DFT results

Compound, Space group, System, Theory, Remark, Result
cubic tungsten, Im-3m, "nickel diffusion by exchange with a vacancy, replacing tungsten, with a tungsten-site vacancy as its partner", RPBE on r²SCAN geometries, the same calculation in r2SCAN missed its lab check on differences between solutes, Q with thermal equilibrium vacancies 4.57 eV; activation energy of diffusion at a fixed vacancy concentration 1.32 eV
asymmetric 52.2° Σ75 (3 -4 0)/(2 -11 10) grain boundary of CsCl-type RuAl with interstitial oxygen, -, "stability rank 90 (of 127 sites, from the most stable down) by ML interatomic potential, 0.75 solute atoms per nm² of area", r²SCAN + Landauer transport, this method missed its lab check on pure metals' clean boundaries, "Δγ_GB (specific resistance change from the clean GB) 0.268 fΩ m²; area-specific resistance 1.61 fΩ m²; electron reflection coefficient R (mean), (3 -4 0) side incidence 68.6 %; electron reflection coefficient R (mean), (2 -11 10) side incidence 68.7 %; G/A (Landauer) 0.4267 ×10¹⁵ S/m²"
gas-phase reaction Al(CH3CH2CH2CH2)(CH3)2 → Al(CH3) + CH3CH2CH2CH2CH3, -, -, r²SCAN-D4//PBE0-D3(BJ), not checked against measurements, "heat of reaction, ΔH, at 298 K 163.7 kJ mol⁻¹"
gaseous Ir(C5Me5)(C2H4)2⁺, -, "doublet, cation of: bis(ethylene)(pentamethylcyclopentadienyl)iridium", ωB97X-D3(BJ), -, net atomic charge of iridium in the Hirshfeld scheme 0.27 e; Hirshfeld charge on the pentamethylcyclopentadienyl ligand 0.52 e; least positive Hirshfeld charge on one ethylene ligand 0.09 e; most positive Hirshfeld charge on one ethylene ligand 0.12 e; Hirshfeld spin on Ir 0.42; Hirshfeld spin population on the pentamethylcyclopentadienyl ligand 0.29
O vacancy occupied by two H in amorphous Ga-Zn oxide with Ga:Zn = 1:5, -, site-averaged, HISS, a learned potential made the glass; not checked against measurements, "H incorporation energy per atom in the vacancy, referenced to H2 gas, charge 0 when empty and 0 when filled, Fermi level at the CBM (negative is favorable) -0.12 eV; H incorporation energy per atom in the vacancy, referenced to H2 gas, charge +2 when empty and 0 when filled, Fermi level at the CBM (negative is favorable) -0.88 eV"
tetragonal Al4 Ca1, I4/mmm, -, PBEsol, not checked against measurements, energy of formation of a Schottky defect per formula unit in the dilute limit 2.61 eV; E_f of an antisite pair at infinite separation 3.40 eV; E_f(V_Al + Al_i) at infinite separation 2.14 eV; E_f(V_Ca + Ca_i) at infinite separation 4.26 eV
bare alpha-Al2O3 (0001), -, "O atom (in C2H3O2; bonded to C; accepting an H bond from O) of reacted acetic acid (split into C2H3O2 (on Al) and H (on O)), surface concentration Γ = 0.73 nm⁻²", r²SCAN+rVV10, other products may be lower, bond distance R(O–C) 1.24 Å; H···acceptor distance of the hydrogen bond accepted from O 1.52 Å; height z (z = 0 at the top heavy atom of the adsorbate-free surface) 2.3 Å
reaction C2H2* + O* → CHC* + OH* on the Mo(110) surface, -, -, RPBE//rev-vdW-DF2, -, activation barrier with respect to the separately adsorbed reactants 1.81 eV
"intermediate in the aqueous oxidation of the Si-Si bond of SiF2-Si on an edge of a ten-atom cage cut from silicon and capped with H, as on a (100) face (a cluster model of silicon) by peracetic acid", -, "3 further explicit waters, etchant at 1 mol/L, multistep oxidation; at this point: adduct", ωB97M-V/SMD//B3LYP-D4, -, bond order (Wiberg) of the Si–Si linkage to the departing fragment 0.90; IAO charge on the central Si atom 1.21 e; IAO charge on the leaving Si -0.03 e; Wiberg index of the Si–O bond just formed 0.45
InGaZnO4 (amorphous), -, "O atom (bonded to 3 In; 2.76 Å from the defect) at interstitial H (charge -1; as H on metal; nearest metals Ga at 1.6 Å, Ga at 2.6 Å, In at 2.7 Å, Zn at 2.9 Å and Ga at 3.0 Å)", HSE06 on r²SCAN geometries, such values missed their lab check; a learned potential made the glass; usually not the lowest form at this charge, ¹⁷O C_Q 5.00 MHz
gas-phase dissociative ionization e⁻ + SiMe2(SMe) → SiMe(SMe) + CH3⁺ + 2 e⁻, -, -, B2GP-PLYP-D3(BJ)//ωB97X-D3(BJ), not checked against measurements, thermochemical threshold at 0 K 11.91 eV
gaseous TiBr2, -, -, PBE0-D3(BJ), -, open-shell broken-symmetry singlet energy relative to the triplet 40.1 kJ mol⁻¹
Cl-on-Zr defect in suspended monolayer β-ZrNCl, -, -, r²SCAN+rVV10, the same atoms are lower as another defect; such values missed their lab check, (2-/-) charge transition level above the VBM 2.35 eV; (2-/-) charge transition level below the CBM -0.16 eV; CTL (-1/-2) w.r.t. vacuum -4.60 eV
tetragonal (P42/nmc) ZrO2 co-doped with 3.12 at.% Sr and 3.12 at.% Mo (cation basis), -, "no applied stress, one SQS realization with cell contents Zr30SrMoO64", r²SCAN+rVV10, -, ECN of Sr 7.9; mean interatomic distance from Sr to its bonded neighbors 2.427 Å; ECN of Zr 6.6; mean interatomic distance from Zr to its bonded neighbors 2.152 Å; ECN of Mo 4.0; mean interatomic distance from Mo to its bonded neighbors 1.795 Å
"amorphous mixed oxide of indium, gallium and zinc in the atomic proportions 3:1:2", -, "Zn atom (bonded to 5 O; to 4 O without the defect; 3.53 Å from the defect) at interstitial H (charge -1; as a hydroxyl; nearest metals In at 2.4 Å, In at 2.5 Å, Ga at 2.6 Å, Zn at 2.7 Å and Zn at 2.8 Å)", r2SCAN, "not checked against measurements; a learned potential made the glass; metals trap two of the electrons, and in HSE06 such forms are almost never as stable as charge +1; without the cell's charged background, about 0.2 eV higher per unit of positive charge; with the core hole its sign may differ", Zn 1s BE shift (initial state only) vs. mean Zn BE of the defect-free film 0.04 eV; initial-state zinc 1s core-electron binding energy minus that of the same atom without the defect -0.16 eV
Cu_Si defect 3.0 Å beneath the Co/Si-terminated (100) surface of CoSi, -, -, BEEF-vdW on rescaled rev-vdW-DF2 geometries, the same calculation in rev-vdW-DF2 missed its lab check on pure metals; the clean slab may be magnetic, "E_sub (Cu replacing Si, solid Cu and Si as references) 1.69 eV"
amorphous SiO2 bearing 4.1 silicon-bound CH3 groups per square nanometer, -, "C atom (in a molecule with no bond to the surface; bonded to 3 H and O) of intact adsorbed Hf(MeCp)2Me(OMe), surface concentration Γ = 0.69 nm⁻²", r²SCAN+rVV10, "one small patch, and a learned potential made the glass", bond distance R(C–H) 1.10 Å; bond distance R(C–O) 1.39 Å; height z (z = 0 at the top heavy atom of the adsorbate-free surface) 2.2 Å
Ru, Fm-3m, "Cd on Ru's site at the intrinsic stacking fault on (111), relative to its site in the bulk", PBEsol on rescaled r²SCAN geometries (VASP), not checked against measurements; the reference site may not be converged, "E_seg (hexagonal stacking, 1.1 Å from the fault midplane) 0.705 eV; site energy ΔE in a cubic (ABC) stacking environment, 3.2 Å from the central plane of the planar defect 0.153 eV; site energy ΔE in a cubic (ABC) stacking environment, 5.4 Å from the central plane of the planar defect -0.098 eV"
"H-containing amorphous SiOCN (11 at.% H, simulated as Si40O40N18C10H14)", -, "reaction Si-N + HCl → Si-Cl + H-N of one molecule with one Si-N bond, for one typical Si–N bond of length 1.81 Å, Si bound to 2 O and 2 N, departing N bound to 3 Si, Si–N–Si angles of 106° and 127° to this bond", r²SCAN+rVV10, this method missed its lab check on reaction energies; the glass is a bond-switching model, reaction energy relative to the gas-phase molecule and the pristine glass (negative = exothermic) 0.83 eV
gaseous WMe4, -, name: tetramethyltungsten, ωB97M-V//ωB97X-D3(BJ), -, tungsten 5d content of the orbital containing the added electron in the relaxed negative ion 79 %; tungsten 6s content of the orbital containing the added electron in the relaxed negative ion 11 %; hydrogen 1s content of the orbital containing the added electron in the relaxed negative ion 7 %; rms radius of the added electron's orbital at the anion equilibrium geometry 1.7 Å
sinoite (disilicon dinitride oxide), -, "F_O–V_N center, charge +1, spin 1/2, about C1 symmetry, nucleus: O with 2 Si at 1.61 to 1.63 Å, 1.61 Å from the atom with the most spin", HSE06, this charge is never the stable one, ¹⁷O HFC principal value A_ii (lowest in magnitude) -15.1 MHz; ¹⁷O A-tensor eigenvalue of intermediate magnitude -15.7 MHz; principal component of A(¹⁷O) with the largest absolute value -34.3 MHz; core-polarization contribution to the ¹⁷O isotropic hyperfine coupling constant 4.67 MHz
uncovered monoclinic HfO2 (-111), -, "etch step CF4(g) → CF3 (on 1 O) + F (on 1 Hf) (CF4 breaking its C-F bond), 1.31 nm^2 surface supercell", transition-state theory on HSE06-D3(BJ)//r²SCAN+rVV10, not checked against measurements, "log10 of the pseudo-first-order rate constant in s⁻¹ per free site, from the gas at 1 Torr and 25 °C -31.8; log10 of the pseudo-first-order rate constant in s⁻¹ per free site, from the gas at 1 Torr and 250 °C -17.2; log10 of the pseudo-first-order rate constant in s⁻¹ per free site, from the gas at 1 Torr and 600 °C -9.2; log10 k_ads→TS (s⁻¹) at 25 °C, adsorbed state as reactant -25.3; log10 k_ads→TS (s⁻¹) at 250 °C, adsorbed state as reactant -9.2; log10 k_ads→TS (s⁻¹) at 600 °C, adsorbed state as reactant -0.5"
gas-phase dissociative ionization e⁻ + SiF(OMe) → Si(OMe) + F⁺ + 2 e⁻, -, -, ωB97M-V//ωB97X-D3(BJ), not checked against measurements, thermochemical threshold at 0 K 24.02 eV
first transition state in the aqueous cleavage of the Sn-O bond of Sn(CH3)(OH)2-OSn(OH)2CH3 (a cluster model of a tin-oxo resist) by HCl, -, "3 further explicit waters, etchant at 1 mol/L, its parts already together, a path on which the metal first binds the new group; at this point: Sn-Cl forms and H transfer", ωB97M-V/SMD//B3LYP-D4, -, bond order (Wiberg) of the Sn–O linkage to the departing fragment 0.62; IAO charge on the central Sn atom 1.83 e; IAO charge on the leaving O -0.98 e; Sn-Cl WBO (bond being formed) 0.12
interstitial H near the Al2O3/Si(001) interface, -, "0.2 Å into the Si from interface 2, the lower (001) face of Si against Al2O3, bonded to 1 O at charge +1, bonded to 1 Si at charge -1, Fermi level at the VBM of Si, against H2 molecules", HSE06, one site in one model; not converged with the cell's size; its depth differs with its charge; not checked against measurements, formation energy (q = +1) 0.06 eV
hexagonal niobium disilicide, P6222, "(0001) SF, R = 1/6[2-1-10]", r2SCAN, this method missed its lab check, planar fault energy 424 mJ/m²
gas-phase dissociative electron attachment e⁻ + SiPhF3 → SiF3⁻ + Ph, -, -, B2GP-PLYP-D3(BJ)//ωB97X-D3(BJ), not checked against measurements, thermochemical threshold at 0 K 2.40 eV
wurtzite-structure AlN with 8.33% of its cation sites occupied by Gd, -, "(0001) film, -3% epitaxial strain, one Al44Gd4N48 SQS supercell", r²SCAN+rVV10, -, ECN of Al 4.0; mean interatomic distance from Al to its bonded neighbors 1.874 Å; ECN of Gd 4.0; mean interatomic distance from Gd to its bonded neighbors 2.187 Å; ECN of N 3.8; mean interatomic distance from N to its bonded neighbors 1.880 Å
breaking of the Si-N bond by F⁻(aq) in silicon nitride modeled as the cluster SiH(OH)2-NHSiH3, -, "explicit solvation by 3 further H2O, 1 mol dm⁻³ etchant, by an associative mechanism", ωB97M-V/SMD//B3LYP-D4, this method missed its lab check; ωB97M-V's Si-N barriers are far below those from measured etch rates, "largest free energy barrier at 25 °C measured from the reactants or any preceding minimum 64.1 kJ mol⁻¹; log10 of the Eyring rate constant per bond (s⁻¹) at 25 °C and 1 M etchant 1.6; log10 k_Eyring (second order, per bond, k in L mol⁻¹ s⁻¹, dilute limit, 25 °C) 1.6"
the aqueous cleavage of the Si-O bond of SiH3-OH by HF, -, "3 further explicit waters, etchant at 1 mol/L, associative path", LC-ωPBE-D3(BJ)/SMD//B3LYP-D4, "this method missed its lab check; in ωB97M-V/SMD it lies below a neighboring minimum, so is no barrier from that side", Gibbs free energy of the first transition state (Si-F bond formation and 2 H transfers) relative to the separated reactants at 25 °C 51.0 kJ mol⁻¹; free energy of the second transition state (2 hydrogen transfers) with respect to the isolated reactants at 25 °C 50.7 kJ mol⁻¹
rutile tin dioxide, -, "V_O center, minimum-energy configuration at every charge state", HSE06, not checked against measurements, "(0/+) charge transition level above the VBM 2.47 eV; dε(+1/0)/dP, referenced to the VBM -5 meV/GPa; pressure derivative of the (+1/0) level depth below the conduction-band minimum 60 meV/GPa"
the reaction SiBr4* → SiBr3* + Br* on Si-terminated C54-TiSi2(111), -, -, RPBE//rev-vdW-DF2, not checked against measurements, ΔE of reaction with adsorbates at infinite separation -0.58 eV